Simulation summary

AlAsO₄ (aluminum arsenate) (I-4, no. 82) / r2SCAN / bulk over shear modulus 1.20 / longitudinal sound speed 4.15 km/s / transverse sound speed 2.61 km/s / mean sound speed 2.87 km/s / Debye temperature 337 K / minimum lattice thermal conductivity 0.81 W/(m K)
ThPtIn (P-62m, no. 189) / r2SCAN / colour CIELAB (L*) 79 / colour CIELAB (a*) 0.00 / colour CIELAB (b*) 4 / colour CIELAB (C*) 4
Pt₂MnIn (Pmmn, no. 59) / r2SCAN / states at Fermi level with spin-orbit coupling 0.26 per eV per atom
Ti₈RhPd₃ (P4/mmm, no. 123) / r2SCAN / states at the Fermi level per eV per atom of its element (Ti 3d) 0.60 / states at the Fermi level per eV per atom of its element (Rh 4d) 0.38 / states at the Fermi level per eV per atom of its element (Pd 4d) 0.23
Pt₃Cu (R-3m, no. 166) / r2SCAN / mean Bader basin volume (Pt) 15.7 Å³ / mean Bader basin volume (Cu) 10.7 Å³
Am₂Se₂S (Cmcm, no. 63) / r2SCAN+rVV10 / site moments (Se) -0.22 μB / site moments (S) -0.18 μB
Y₃Pt₂Al₉ (Immm, no. 71) / r2SCAN / shear modulus 68.3 GPa / Young's modulus 165 GPa / Poisson ratio 0.21 / density 5.72 g/cm³ / hydrostatic bulk modulus 93.9 GPa / universal anisotropy index 0.21
La3Ir2Si4 (C2/m) / r2SCAN / permittivity at 633 nm (ε1) 2.5 / permittivity at 633 nm (ε2) 13